Compound & Symmetry & System & Theory & Remark & Result \\
\hline
MgScGa2 & P4/mmm & - & r2SCAN+D3(BJ)-ATM & doubtful & average band velocity magnitude at EF 8.312 10⁵ m/s \\
Zn3Hf & P4/mmm, No. 123 & - & r2SCAN & doubtful & average band velocity magnitude at EF 7.099 10⁵ m/s \\
FePdPt2 & P4/mmm & -0.75% uniaxial strain along [110] & r2SCAN & doubtful & average band velocity magnitude at EF 3.945 10⁵ m/s; spin polarization around the Fermi energy -45.31 % \\
PdTa & P4/nmm, No. 129 & -1.5% biaxial strain parallel to (001) & HSE06 & doubtful & average band velocity magnitude at EF 6.147 10⁵ m/s \\
NiAs-type scandium monotelluride & - & -1% biaxial strain parallel to (11-20) & HSE06 & doubtful & average band velocity magnitude at EF 4.668 10⁵ m/s \\
PdZrMg2 & P4/mmm, No. 123 & - & WC & doubtful & average band velocity magnitude at EF 3.280 10⁵ m/s \\
Ir2CdAl & P4/mmm & on the lattice of Ir2ZnAl & HSE03 & doubtful & average band velocity magnitude at EF 10.38 10⁵ m/s \\
NiLaCa & I4mm, No. 107 & - & rSCAN & doubtful & average band velocity magnitude at EF 2.902 10⁵ m/s \\
Ni2NbCd & P4/mmm, No. 123 & - & HSE06 & doubtful & average band velocity magnitude at EF 4.777 10⁵ m/s \\
ZnAuRhZr & I-4m2, No. 119 & - & WC & - & average band velocity magnitude at EF 1.824 10⁵ m/s \\
InTi3 & Pm-3m, No. 221 & - & vdW-DF & doubtful & average band velocity magnitude at EF 1.950 10⁵ m/s \\
AgCu & Pm-3m & - & OFR2 & doubtful & average band velocity magnitude at EF 10.62 10⁵ m/s \\
GaYGe2 & P4/mmm, No. 123 & - & PBEsol & doubtful & average band velocity magnitude at EF 7.796 10⁵ m/s \\
TaRuNiCu & Pmmm & on the lattice of TaRuPtCu & LDA (VWN) & doubtful & average band velocity magnitude at EF 3.448 10⁵ m/s \\
hcp cadmium & - & -1.5% uniaxial deformation along [11-20] & optPBE-vdW & doubtful & average band velocity magnitude at EF 12.20 10⁵ m/s \\
AuTa & P4/nmm, No. 129 & - & r2SCAN+SOC & - & average band velocity magnitude at EF 5.318 10⁵ m/s \\